| Formula | Case | Functional | Remark | Transition level above valence band of monoclinic HfO2 (-1/-2) [eV] | Transition level below conduction band of monoclinic HfO2 (-1/-2) [eV] | Transition level above valence band of amorphous SiO2 (-1/-2) [eV] | Transition level below conduction band of amorphous SiO2 (-1/-2) [eV] |
|---|---|---|---|---|---|---|---|
| interstitial O near the interface of monoclinic HfO2(001) on amorphous SiO2 | 0.1 Å into the monoclinic HfO2 from interface 1, bonded to 1 O at charge +2, bonded to 2 Si at charge -2 | HSE06 | one site in one model; includes a wider rearrangement of the stack; not converged with the cell's size; its depth differs with its charge; this method missed its lab check | 2.04 | 3.64 | 2.58 | 4.89 |